Crystal & Space group & Case & Functional & Result \\
\hline
Zr3C2N & - & (10-10) film, about 8 Å thick ({211} on the underlying cubic axes), with Si for the outermost C & DFT (r2SCAN) & density of states within about 0.2 eV of the Fermi level 0.528 states/eV per atom \\
(001)-oriented SrIr4Ga2Ge4 surface & I-42m & film 8.9 angstroms in thickness & DFT (PBEsol) & density of states within about 0.2 eV of the Fermi level 0.421 states/eV per atom \\
(11-20)-oriented Zr3O surface & P6322 & film 5.6 angstroms in thickness & DFT (PBEsol) & density of states within about 0.2 eV of the Fermi level 1.201 states/eV per atom \\
(100)-oriented Fe8Ir surface & I4/mmm & film 8.5 angstroms in thickness & DFT (r2SCAN) & density of states within about 0.2 eV of the Fermi level 0.724 states/eV per atom; spin polarisation near the Fermi level -59.50 %; largest spin moment on one atom 3.263 μB \\
(10-10)-oriented Zr3CoNi2Al3 surface & P-62m & film 11.7 angstroms in thickness & r2SCAN+rVV10 & density of states within about 0.2 eV of the Fermi level 0.725 states/eV per atom \\
(10-10)-oriented CaAs surface & P-62m & film 18.0 angstroms in thickness & DFT-LDA & density of states within about 0.2 eV of the Fermi level 0.187 states/eV per atom \\
(110)-oriented ScZrRuFe surface & F-43m & film 11.1 angstroms in thickness & vdW-DF-cx & density of states within about 0.2 eV of the Fermi level 0.978 states/eV per atom; spin polarisation near the Fermi level -20.83 %; largest spin moment on one atom 1.892 μB \\
(010)-oriented SrAgAl2Si surface & Imm2 & film 4.4 angstroms in thickness & DFT (r2SCAN) & density of states within about 0.2 eV of the Fermi level 0.230 states/eV per atom \\
(100)-oriented ZrTiSn surface & I4/mmm & film 7.9 angstroms in thickness & GAM & density of states within about 0.2 eV of the Fermi level 1.109 states/eV per atom; spin polarisation near the Fermi level 6.54 % \\
(110)-oriented Sr2Ru3O8 surface & C2/m & film 5.4 angstroms in thickness & DFT (PBEsol) & density of states within about 0.2 eV of the Fermi level 0.603 states/eV per atom; spin polarisation near the Fermi level 18.56 %; largest spin moment on one atom 0.425 μB \\
Au2SnBi & - & (001) slab, ~8 Å slab cut parallel to {10-10} of the hexagonal parent structure, with In occupying the outermost Bi sites & DFT (r2SCAN) & density of states within about 0.2 eV of the Fermi level 0.435 states/eV per atom \\
Ti5RuFe4 & P4/mmm & - & DFT (PBEsol) & density of states within about 0.2 eV of the Fermi level 0.324 states/eV per atom; shear modulus (Hill average) 103.2 GPa; Young's modulus (Hill average) 266.9 GPa; elastic constant C11 418.9 GPa; elastic constant C12 113.0 GPa; elastic constant C13 113.2 GPa \\
(10-10)-oriented AuZn5 surface & P-62m & film 16.5 angstroms in thickness & vdW-DF2 & density of states within about 0.2 eV of the Fermi level 0.269 states/eV per atom \\
Ti2CSb & P63/mmc & (10-10) surface, 5.6 Å film & DFT (r2SCAN) & density of states within about 0.2 eV of the Fermi level 0.772 states/eV per atom \\
(100)-oriented Co4Ni8Cu surface & C2/m & film 3.9 angstroms in thickness & DFT (PBEsol) & density of states within about 0.2 eV of the Fermi level 1.436 states/eV per atom; spin polarisation near the Fermi level -79.56 %; largest spin moment on one atom 1.973 μB \\
(101)-oriented MgSc4Ag5 surface & P4/mmm & film 9.8 angstroms in thickness & DFT (PBEsol) & density of states within about 0.2 eV of the Fermi level 1.014 states/eV per atom \\